DFT results

Ru(0001), with a quarter layer of O in hcp hollows (2×2), surface Ru atom (bonded to O and 9 Ru, and to In of the adsorbate; 1.2 Å below the adsorbate-free surface's top heavy atom; one of 3 alike) beside reacted InMe3 (split into CH3In (on Ru) and 2 × CH3 (on Ru)), coverage 0.99 per nm² by r2SCAN ΔSCF on r2SCAN+rVV10 geometries (remark: its lab check passed, but had no case like this; other products may be lower) → Ru 3d5/2 binding energy (referenced to the Fermi level, calibrated to one measured line) 279.89 eV, Ru 3d5/2 relative binding energy (substrate line set to zero) -0.11 eV, initial-state component of the Ru 3d5/2 binding energy shift with respect to the substrate line -0.04 eV, Ru 3d5/2 XPS shift due to final-state effects, measured from the substrate's own peak -0.07 eV